{"formula": "corundum (aluminum(III) oxide)", "case": "La_{Al}, charge +1, spin 1/2, about C1 symmetry, nucleus: Al with 6 O at 1.84 to 1.98 Å, 1.88 Å from the atom with the most spin", "xc": "PBEsol on HSE06 geometries", "remark": "the isotropic part lacks core polarization", "²⁷Al isotropic hyperfine coupling constant [MHz]": -7.98, "b(²⁷Al) = (A_∥ − A_iso)/2 [MHz]": 0.57}